Calculated properties

BiGaO2 (P6_3/mmc) was studied in r2SCAN+rVV10, where its ρ equals 9.25 g/cm^3, its formation energy ΔE_cp relative to the most competing phases equals 285 meV atom⁻¹, its atomization energy per atom equals 4.17 eV atom⁻¹ and its electronic density of states at the Fermi level N(E_F) equals 0.15 per eV per atom.
LaNbSn2 (Cmcm) was studied in DFT-r2SCAN, where its ρ equals 7.14 g/cm^3, its formation energy ΔE_cp relative to the most competing phases equals 66 meV atom⁻¹, its atomization energy per atom equals 4.77 eV atom⁻¹ and its electronic density of states at the Fermi level N(E_F) equals 0.57 per eV per atom.
Within r2SCAN+rVV10, PtVSbS6 (P2/m) is found to have a ρ of 5.04 g/cm^3, a formation energy ΔE_cp relative to the most competing phases of 15 meV atom⁻¹ and an atomization energy per atom of 4.17 eV atom⁻¹.
Within r2SCAN+U+rVV10, Co3O2(TeO3) (P1) is found to have a ρ of 5.73 g/cm^3, a formation energy ΔE_cp relative to the most competing phases of 67 meV atom⁻¹ and an electronic density of states at the Fermi level N(E_F) of 0.12 per eV per atom.
Within DFT-r2SCAN, FeOsO4 (P2/c) is found to have a ρ of 8.24 g/cm^3, a formation energy ΔE_cp relative to the most competing phases of 13 meV atom⁻¹ and an atomization energy per atom of 5.38 eV atom⁻¹.
Within r2SCAN+rVV10, Sc2Te3 (R-3m) is found to have a ρ of 5.24 g/cm^3 and an atomization energy per atom of 4.57 eV atom⁻¹. When Sc2Te3 (phase not stated) is measured, the density is 5.29 g/cm³ and the cohesive energy is 4.38 eV per atom (heats of formation).
Within DFT-r2SCAN, Cu5MoO4 (P-1) is found to have a ρ of 5.92 g/cm^3, a formation energy ΔE_cp relative to the most competing phases of 155 meV atom⁻¹, an atomization energy per atom of 4.48 eV atom⁻¹ and an electronic density of states at the Fermi level N(E_F) of 0.13 per eV per atom.
SnNb2O5 (P2/c) was studied in r2SCAN+rVV10, where its ρ equals 5.76 g/cm^3, its formation energy ΔE_cp relative to the most competing phases equals 66 meV atom⁻¹, its atomization energy per atom equals 6.41 eV atom⁻¹ and its electronic density of states at the Fermi level N(E_F) equals 0.21 per eV per atom.
Within DFT-r2SCAN, Mo2O5 (C2/c) is found to have a ρ of 5.59 g/cm^3, an atomization energy per atom of 5.71 eV atom⁻¹ and an electronic density of states at the Fermi level N(E_F) of 0.339 per eV per atom.
Zn3Mn5O8 (P63mc) was studied in r2SCAN+U, where its ρ equals 4.87 g/cm^3 and its formation energy ΔE_cp relative to the most competing phases equals 13 meV atom⁻¹.
RaTe3 (P4bm) was studied in r2SCAN+rVV10, where its ρ equals 7.02 g/cm^3, its formation energy ΔE_cp relative to the most competing phases equals 16 meV atom⁻¹ and its atomization energy per atom equals 3.33 eV atom⁻¹.
Within DFT-r2SCAN, Ti2CuSn (Pmmn) is found to have a ρ of 6.92 g/cm^3, a formation energy ΔE_cp relative to the most competing phases of 58 meV atom⁻¹, an atomization energy per atom of 4.39 eV atom⁻¹ and an electronic density of states at the Fermi level N(E_F) of 0.47 per eV per atom.